First-principles data

The (100) face of Ti-Nb-Ga compound Ti₄NbGa₃ (I4/mmm, tetragonal) (4.4 Å thin film) was studied in DFT-r2SCAN, where its average distance from each atom to its closest neighbor equals 2.605 Å, its film thickness (nucleus to nucleus) equals 2.936 Å and its closest atom–atom distance equals 2.589 Å.
Within DFT-r2SCAN, the (110) face of Ru-Rh-Pt compound Ru₂RhPt (P4mm, tetragonal) (3.8 Å thin film) is found to have an average distance from each atom to its closest neighbor of 2.505 Å, a film thickness (nucleus to nucleus) of 1.937 Å and a closest atom–atom distance of 2.444 Å.
Within DFT-r2SCAN, the (100) surface of Ag3Te (I4/mmm) (6.4 Å film) is found to have an average distance from each atom to its closest neighbor of 2.771 Å, a film thickness (nucleus to nucleus) of 5.193 Å and a closest atom–atom distance of 2.668 Å.
Within DFT-PBEsol, the (112̄0) face of Li-Sm-Bi compound Li₃SmBi₂ (P3̄m1, trigonal) (7.0 Å thin film) is found to have an average distance from each atom to its closest neighbor of 2.843 Å, a film thickness (nucleus to nucleus) of 4.926 Å and a closest atom–atom distance of 2.741 Å.
Within DFT-r2SCAN, the (001) face of Fe-Pt-Ni compound FePt₂Ni₆ (C2/m, monoclinic) (21.6 Å thin film) is found to have an average distance from each atom to its closest neighbor of 2.459 Å, a film thickness (nucleus to nucleus) of 20.69 Å and a closest atom–atom distance of 2.428 Å.
Within DFT-r2SCAN, the (010) face of gold antimonide (Au₃Sb₂) (Pbam, orthorhombic) (4.2 Å thin film) is found to have an average distance from each atom to its closest neighbor of 2.609 Å, a film thickness (nucleus to nucleus) of 2.554 Å and a closest atom–atom distance of 2.598 Å.
The (001) face of zirconium ditelluride (ZrTe₂) (C2/m, monoclinic) (14.5 Å thin film) was studied in DFT-PBEsol, where its average distance from each atom to its closest neighbor equals 2.885 Å, its film thickness (nucleus to nucleus) equals 13.10 Å and its closest atom–atom distance equals 2.854 Å.
Within DFT-r2SCAN, the (001) surface of LaO3 (Cmcm) (6.2 Å film) is found to have an average distance from each atom to its closest neighbor of 1.804 Å, a film thickness (nucleus to nucleus) of 4.191 Å and a closest atom–atom distance of 1.319 Å.
The (112̄0) face of Al₄N₃P (P3m1, trigonal) (4.9 Å thin film) was studied in DFT-r2SCAN, where its average distance from each atom to its closest neighbor equals 1.887 Å, its film thickness (nucleus to nucleus) equals 4.419 Å and its closest atom–atom distance equals 1.786 Å.
Within DFT-PBEsol, the (001) face of Sn-Hg-Bi compound Sn₂HgBi₂ (P1̄, triclinic) (23.0 Å thin film) is found to have an average distance from each atom to its closest neighbor of 3.011 Å, a film thickness (nucleus to nucleus) of 21.69 Å and a closest atom–atom distance of 2.907 Å.
Within DFT-r2SCAN, the (110) face of Ru-Ir-Cu-Al compound Ru₂IrCuAl₂ (P4/mmm, tetragonal) (8.4 Å thin film) is found to have an average distance from each atom to its closest neighbor of 2.519 Å, a film thickness (nucleus to nucleus) of 6.594 Å and a closest atom–atom distance of 2.462 Å.
The (110) face of Y-Co-Al compound Y₂CoAl (P4/mmm, tetragonal) (4.8 Å thin film) was studied in DFT-r2SCAN, where its average distance from each atom to its closest neighbor equals 2.667 Å, its film thickness (nucleus to nucleus) equals 2.878 Å and its closest atom–atom distance equals 2.544 Å.
A (101̄0) thin film of Y-Rh-Ga-Sn compound Y₃RhGa₃Sn₂ (roughly 12 angstroms thick, using the ordered phase's crystallographic axes, outermost tin atoms replaced by lead) was studied in DFT-PBEsol, where its average distance from each atom to its closest neighbor equals 2.753 Å, its vertical distance between the top and bottom atoms equals 10.96 Å and its substituent–host NN distance in the slab equals 3.010 Å.
Within DFT-r2SCAN, the (110) face of niobium chromium ruthenium nitride (Nb₂CrRuN₂) (P4mm, tetragonal) (4.3 Å thin film) is found to have an average distance from each atom to its closest neighbor of 2.068 Å, a film thickness (nucleus to nucleus) of 2.483 Å and a closest atom–atom distance of 1.954 Å.
Within DFT-PBEsol, a (100) film of ScHfIr2 (about 9 Å thick ({110} on the underlying cubic axes), with Cu for the outermost Ir) is found to have an average distance from each atom to its closest neighbor of 2.673 Å, a vertical distance between the top and bottom atoms of 6.754 Å and a substituent–host NN distance in the slab of 2.631 Å.
Within DFT-r2SCAN, the (101̄0) face of magnesium yttrium nitride (MgY₃N) (R3̄c, rhombohedral) (3.9 Å thin film) is found to have an average distance from each atom to its closest neighbor of 2.388 Å, a film thickness (nucleus to nucleus) of 3.563 Å and a closest atom–atom distance of 2.109 Å.
The (112̄0) face of BaVAsO₆ (P312, trigonal) (5.0 Å thin film) was studied in DFT-HSE06, where its average distance from each atom to its closest neighbor equals 1.770 Å, its film thickness (nucleus to nucleus) equals 4.803 Å and its closest atom–atom distance equals 1.592 Å.
Within DFT-r2SCAN, the (100) face of calcium silver gallium sulfide (CaAg₂GaS₄) (I4̄2m, tetragonal) (6.8 Å thin film) is found to have an average distance from each atom to its closest neighbor of 2.384 Å, a film thickness (nucleus to nucleus) of 6.030 Å and a closest atom–atom distance of 2.255 Å.
Within DFT-PBEsol, the (001) face of Ti-Nb-Zn compound Ti₅NbZn₆ (Immm, orthorhombic) (5.9 Å thin film) is found to have an average distance from each atom to its closest neighbor of 2.704 Å, a film thickness (nucleus to nucleus) of 3.924 Å and a closest atom–atom distance of 2.699 Å.
The (001) surface of AlSiP3 (Pnma) (9.1 Å film) was studied in DFT-HSE06, where its average distance from each atom to its closest neighbor equals 2.236 Å, its film thickness (nucleus to nucleus) equals 7.676 Å and its closest atom–atom distance equals 2.111 Å.
Within DFT-r2SCAN, the (110) face of Zr-Ir-Co-Zn compound ZrIrCoZn (F4̄3m, cubic) (8.7 Å thin film) is found to have an average distance from each atom to its closest neighbor of 2.571 Å, a film thickness (nucleus to nucleus) of 6.963 Å and a closest atom–atom distance of 2.511 Å.
The (010) surface of Cd3Se2Te (Fdd2) (13.2 Å film) was studied in DFT-HSE06, where its average distance from each atom to its closest neighbor equals 2.656 Å, its film thickness (nucleus to nucleus) equals 11.59 Å and its closest atom–atom distance equals 2.586 Å.
Within DFT-r2SCAN, the (112̄0) face of cesium rubidium sodium arsenide (Cs₃RbNa₂As₂) (P3m1, trigonal) (13.5 Å thin film) is found to have an average distance from each atom to its closest neighbor of 3.256 Å, a film thickness (nucleus to nucleus) of 12.21 Å and a closest atom–atom distance of 2.851 Å.
The (100) face of Y-Pd-Bi compound YPdBi₂ (P4/nmm, tetragonal) (9.2 Å thin film) was studied in DFT-r2SCAN, where its average distance from each atom to its closest neighbor equals 2.880 Å, its film thickness (nucleus to nucleus) equals 8.248 Å and its closest atom–atom distance equals 2.745 Å.